First-principles data

When monoclinic GeSbAsTe (Pm) is calculated with vdW-DF3-opt2, the calculated bandgap is 0.0 eV.
When tetragonal ordered Mg0.25Hg0.75Se (I-42m) is calculated with HSE06 hybrid DFT, the calculated bandgap is 0.8 eV.
When orthorhombic W2CoNiSi2 (Amm2) is calculated with r2SCAN meta-GGA, the calculated bandgap is 0.0 eV.
When Mg2GeTeBr4 (R-3m) is calculated with HSE06 hybrid DFT, the calculated bandgap is 0.5 eV.
We ran r2SCAN+rVV10 on LiNbO3-type NiTiO3 and found that its calculated bandgap is 2.2 eV.
We ran HSE06 hybrid DFT on RbK3Pt2Te4 (Pmmn) and found that its calculated bandgap is 1.5 eV.
When KVCl3 (P63/mmc) is calculated with r2SCAN+rVV10, the calculated bandgap is 2.6 eV.
When tetragonal Mn2OsPt3Zn2 (P4/mmm) is calculated with r2SCAN meta-GGA, the calculated bandgap is 0.0 eV.
We ran HSE06 hybrid DFT on monoclinic HfClF3 (P21/c) and found that its calculated bandgap is 6.4 eV.
In the lab, VO2 (P21/c) shows a band gap of 0.6 eV. When cubic VO2 (Pa-3) is calculated with DFT (PBE), the calculated bandgap is 0.0 eV.
We ran r2SCAN+U+rVV10 on trigonal Mn5Cl8 (P-3m1) and found that its calculated bandgap is 1.8 eV.
When rhombohedral Cs2Sr3Ge2Si6 (R-3m) is calculated with HSE06 hybrid DFT, the calculated bandgap is 1.6 eV.